Al3PSb2 in Imm2, on the lattice of Ga3PSb2
functional: DFT (PBE)
calculated band gap: 0.95 eV